ZrTaNb2N4 (zirconium tantalum niobium nitride) [P-6m2], neutral Zr on the Nb site, 32-atom host supercell
functional: r²SCAN
mean outward shift of the defect site's first shell of neighbours: 0.038 Å
largest shift of a host atom: 0.042 Å

BiSb3SeTe5 [Cm], neutral missing Sb atom (site 2 of 3), 30-atom host supercell
functional: PBE+D3(BJ)
mean outward shift of the defect site's first shell of neighbours: -0.013 Å
largest shift of a host atom: 0.183 Å

ordered In0.25Al0.75N [P3m1], neutral missing Al atom (site 5 of 6), 48-atom host supercell
functional: GGA-PBEsol
mean outward shift of the defect site's first shell of neighbours: 0.293 Å
largest shift of a host atom: 0.317 Å

wurtzite MgTe, neutral missing Te atom, 36-atom host supercell
functional: r²SCAN
mean outward shift of the defect site's first shell of neighbours: -0.351 Å
largest shift of a host atom: 0.467 Å

HfW5N6 (hafnium tungsten nitride) [P-31m], neutral missing W atom (site 1 of 3), 36-atom host supercell
functional: GGA-PBE
mean outward shift of the defect site's first shell of neighbours: 0.079 Å
largest shift of a host atom: 0.296 Å

Sn2Ge3Si3 [Pm], neutral Ge-on-Sn antisite (site 1 of 2), 32-atom cell
functional: r²SCAN
mean outward shift of the defect site's first shell of neighbours: -0.139 Å
largest shift of a host atom: 0.142 Å

TaTi3Si4 (tantalum titanium silicide) [Pmmm], neutral missing Si atom (site 1 of 2), 32-atom host supercell
functional: GGA-PBE
mean outward shift of the defect site's first shell of neighbours: -0.035 Å
largest shift of a host atom: 0.137 Å

Cd3S2Se [P3m1], neutral Cd on the Se site, 24-atom host supercell
functional: GGA-PBEsol
mean outward shift of the defect site's first shell of neighbours: 0.129 Å
largest shift of a host atom: 0.378 Å

TaNb2Al9 [Immm], neutral Nb vacancy, 36-atom cell
functional: r²SCAN
mean outward shift of the defect site's first shell of neighbours: -0.028 Å
largest shift of a host atom: 0.120 Å

B2 LiHg, neutral missing Hg atom, 32-atom host supercell
functional: GGA-PBEsol
mean outward shift of the defect site's first shell of neighbours: -0.075 Å
largest shift of a host atom: 0.080 Å

InGaAlP3 (indium gallium aluminum phosphide) [P3m1], neutral Ga on the P site (next to 1 Al and 3 Ga), 24-atom host supercell
functional: GGA-PBE
mean outward shift of the defect site's first shell of neighbours: 0.095 Å
largest shift of a host atom: 0.145 Å

θ-Al2O3, neutral missing O atom (site 2 of 3), 60-atom host supercell
functional: GGA-PBE
mean outward shift of the defect site's first shell of neighbours: -0.070 Å
largest shift of a host atom: 0.146 Å

CdZn2S2Se [I-4m2], neutral missing Cd atom, 30-atom host supercell
functional: r²SCAN
mean outward shift of the defect site's first shell of neighbours: -0.125 Å
largest shift of a host atom: 0.142 Å

rock-salt SnTe [Fm-3m], neutral Sn vacancy, 32-atom cell
functional: LDA
mean outward shift of the defect site's first shell of neighbours: 0.006 Å
largest shift of a host atom: 0.043 Å

ordered LiSbSe1.5S0.5 [P1], neutral Li on the S site, 32-atom host supercell
functional: GGA-PBEsol
mean outward shift of the defect site's first shell of neighbours: 0.181 Å
largest shift of a host atom: 1.187 Å

Heusler MnCo2Si [Fm-3m], neutral Co vacancy, 32-atom cell
functional: LDA
mean outward shift of the defect site's first shell of neighbours: -0.093 Å
largest shift of a host atom: 0.143 Å

ZrNbC2 (zirconium niobium carbide) [R-3m], neutral missing Nb atom, 28-atom host supercell
functional: GGA-PBEsol
mean outward shift of the defect site's first shell of neighbours: 0.099 Å
largest shift of a host atom: 0.110 Å

Ti3AlN4 (titanium aluminum nitride) [P3m1], neutral missing N atom (site 3 of 4), 32-atom host supercell
functional: GGA-PBEsol
mean outward shift of the defect site's first shell of neighbours: -0.022 Å
largest shift of a host atom: 0.143 Å

HfZrN2 [R-3m], neutral Hf-on-Zr antisite, 28-atom cell
functional: r²SCAN
mean outward shift of the defect site's first shell of neighbours: -0.051 Å
largest shift of a host atom: 0.051 Å

In4Al2As3Sb3 [P1], neutral missing Al atom (next to 3 As and 1 Sb), 24-atom host supercell
functional: GGA-PBEsol
mean outward shift of the defect site's first shell of neighbours: -0.280 Å
largest shift of a host atom: 0.741 Å

LuGaAl2O6 (lutetium gallium aluminum oxide) [R3], neutral missing Al atom (site 2 of 2), 40-atom host supercell
functional: r²SCAN
mean outward shift of the defect site's first shell of neighbours: 0.258 Å
largest shift of a host atom: 0.296 Å

MoSiC2 [P3m1], neutral missing Si atom (site 1 of 2), 32-atom host supercell
functional: r²SCAN
mean outward shift of the defect site's first shell of neighbours: 0.197 Å
largest shift of a host atom: 0.235 Å

Zr-Pd-Ni-Sn compound Zr2PdNiSn2 [R3m], neutral Sn on the Ni site, 24-atom host supercell
functional: GGA-PBEsol
mean outward shift of the defect site's first shell of neighbours: 0.206 Å
largest shift of a host atom: 0.245 Å

spinel MnIn2O4, neutral missing Mn atom, 28-atom host supercell
functional: GGA-PBEsol
mean outward shift of the defect site's first shell of neighbours: 0.195 Å
largest shift of a host atom: 0.264 Å

Cd3HgSTe2Se [Cm], neutral Hg vacancy, 32-atom cell
functional: r²SCAN
mean outward shift of the defect site's first shell of neighbours: -0.218 Å
largest shift of a host atom: 0.415 Å

CdHgSSe [R3m], neutral Se vacancy, 28-atom cell
functional: GGA-PBEsol
mean outward shift of the defect site's first shell of neighbours: -0.379 Å
largest shift of a host atom: 0.731 Å

Li2Mg [Cmcm], neutral Mg vacancy, 36-atom cell
functional: r²SCAN
mean outward shift of the defect site's first shell of neighbours: -0.038 Å
largest shift of a host atom: 0.313 Å

BaSrTi2O6 [P4mm], neutral Ti vacancy (6-fold site), 30-atom cell
functional: GGA-PBE
mean outward shift of the defect site's first shell of neighbours: 0.183 Å
largest shift of a host atom: 0.384 Å

Cd3Hg3Se2Te4 [P3m1], neutral missing Hg atom (site 1 of 3), 36-atom host supercell
functional: GGA-PBE
mean outward shift of the defect site's first shell of neighbours: -0.295 Å
largest shift of a host atom: 0.302 Å

Ni3PtSi4 (nickel platinum silicide) [Pm], neutral Pt on the Ni site (site 3 of 3), 32-atom host supercell
functional: r²SCAN
mean outward shift of the defect site's first shell of neighbours: 0.067 Å
largest shift of a host atom: 0.136 Å

Hf3ZrO8 [Pmm2], neutral Hf vacancy (site 1 of 2), 24-atom cell
functional: r²SCAN
mean outward shift of the defect site's first shell of neighbours: 0.043 Å
largest shift of a host atom: 0.249 Å

alpha-PbO2-type SiO2, neutral missing O atom, 24-atom host supercell
functional: GGA-PBE
mean outward shift of the defect site's first shell of neighbours: -0.042 Å
largest shift of a host atom: 0.084 Å